Task: estimate the DFT (r2SCAN) result for PrLuAgZn (P4mm) (remark: doubtful).
Answer: density of states within about 0.2 eV of the Fermi level 1.737 states/eV per atom, spin polarisation near the Fermi level 69.90 % and largest spin moment on one atom 2.412 μB

Q: What does DFT (PBEsol) give for Sn3SiGe4 (P-43m) (+2.4% equibiaxial strain in (001))?
A: The density of states within about 0.2 eV of the Fermi level is 0.043 states/eV per atom, the energy relative to the unstrained cell is 8.390 meV/atom and the mean in-plane stress, positive in tension is 2.094 GPa.

Q: What does DFT (r2SCAN) give for Re2AgZn (P4/mmm)?
A: The density of states within about 0.2 eV of the Fermi level is 0.717 states/eV per atom and the mean Fermi velocity is 5.481 10⁵ m/s.

Task: estimate the PBE+D3 result for InBAs2 (P3m1).
Answer: density of states within about 0.2 eV of the Fermi level 0.173 states/eV per atom

Task: estimate the DFT (r2SCAN) result for PdGeAs (F-43m) (using the NiGeAs cell parameters).
Answer: density of states within about 0.2 eV of the Fermi level 0.474 states/eV per atom and mean Fermi velocity 7.413 10⁵ m/s

Q: What does AM05 give for MnCoPd2 (Pmmm)?
A: The density of states within about 0.2 eV of the Fermi level is 0.863 states/eV per atom, the mean Fermi velocity is 2.950 10⁵ m/s, the spin polarisation near the Fermi level is -58.13 % and the largest spin moment on one atom is 3.555 μB.

Q: What does GFN1-xTB (tight binding) give for a two-dimensional (2D) nanosheet of NbWSe3S (in-plane ε_xx = ε_yy = +3.2%)?
A: The density of states within about 0.2 eV of the Fermi level is 0.833 states/eV per atom, the energy relative to the unstrained cell is 16.23 meV/atom and the mean in-plane stress, positive in tension is 2.397 N/m.

Task: estimate the DFT-LDA result for HfTi3N4 (Cmmm).
Answer: density of states within about 0.2 eV of the Fermi level 0.418 states/eV per atom

Task: estimate the rVV10 result for ZnSiP2 (P3m1).
Answer: density of states within about 0.2 eV of the Fermi level 0.215 states/eV per atom and mean Fermi velocity 3.359 10⁵ m/s

Task: estimate the DFT (PBEsol) result for ScCrInC (P-6m2) (using the ScNbInC cell parameters).
Answer: density of states within about 0.2 eV of the Fermi level 0.728 states/eV per atom, spin polarisation near the Fermi level 19.70 % and largest spin moment on one atom 1.766 μB

Q: What does TPSS give for Be5Sc (P6/mmm)?
A: The density of states within about 0.2 eV of the Fermi level is 0.276 states/eV per atom.

Q: What does DFT (PBEsol) give for HfVRe (Imma) (uniaxial strain ε = +2% along [100])?
A: The density of states within about 0.2 eV of the Fermi level is 0.515 states/eV per atom, the energy relative to the unstrained cell is 4.085 meV/atom and the uniaxial stress, positive in tension is 4.179 GPa.

Q: What does DFT (PBEsol) give for ScPtSn2 (P4/mmm)?
A: The density of states within about 0.2 eV of the Fermi level is 0.485 states/eV per atom.

Q: What does revPBE give for TaNbW2 (P2/m)?
A: The density of states within about 0.2 eV of the Fermi level is 0.686 states/eV per atom.

Q: What does DFT (r2SCAN) give for TiReGe (P-62m) (uniaxial strain ε = +1% along [11-20]) (remark: doubtful: the k-mesh, or the interpolation on it, may be too coarse)?
A: The density of states within about 0.2 eV of the Fermi level is 0.213 states/eV per atom.

Task: estimate the revTPSS result for Zr2NbRu3Si3 (Amm2).
Answer: density of states within about 0.2 eV of the Fermi level 0.594 states/eV per atom

Task: estimate the DFT (r2SCAN) result for CV2 (P-3m1) (+1.5% equibiaxial strain in (0001)).
Answer: density of states within about 0.2 eV of the Fermi level 0.441 states/eV per atom, mean Fermi velocity 2.313 10⁵ m/s, energy relative to the unstrained cell 8.399 meV/atom and mean in-plane stress, positive in tension 8.028 GPa

Task: estimate the AM05 result for Hf3VWC5 (R3m) (using the Ti3VWC5 cell parameters).
Answer: density of states within about 0.2 eV of the Fermi level 0.280 states/eV per atom

Task: estimate the DFT-LDA result for HfZr (Pm-3m).
Answer: density of states within about 0.2 eV of the Fermi level 1.602 states/eV per atom, mean Fermi velocity 4.326 10⁵ m/s and energy relative to the P-6m2 structure 95.27 meV/atom

Task: estimate the DFT (PBE) result for NiPdGeSi (Pm) (+1% equibiaxial strain in (100)).
Answer: density of states within about 0.2 eV of the Fermi level 0.272 states/eV per atom

Q: What does DFT (r2SCAN) give for fluorite-type TiH2 (uniaxial strain ε = +1.2% along [111])?
A: The density of states within about 0.2 eV of the Fermi level is 0.519 states/eV per atom, the mean Fermi velocity is 1.921 10⁵ m/s, the energy relative to the unstrained cell is -0.622 meV/atom and the uniaxial stress, positive in tension is -1.346 GPa.

Task: estimate the revPBE+D3(BJ) result for Pb4C3Ge (P-4m2) (+1.5% equibiaxial strain in (001)) (remark: doubtful).
Answer: density of states within about 0.2 eV of the Fermi level 0.221 states/eV per atom and energy relative to the unstrained cell 2.810 meV/atom

Q: What does LAK give for Fe7Pd (Im-3m)?
A: The density of states within about 0.2 eV of the Fermi level is 0.587 states/eV per atom, the spin polarisation near the Fermi level is -61.54 % and the largest spin moment on one atom is 3.070 μB.

Task: estimate the DFT (PBE) result for anti-NiAs-type NbN (+1% biaxial strain parallel to (0001), zero out-of-plane strain).
Answer: density of states within about 0.2 eV of the Fermi level 0.210 states/eV per atom, mean Fermi velocity 4.679 10⁵ m/s, energy relative to the unstrained cell 5.165 meV/atom and mean in-plane stress, positive in tension 7.380 GPa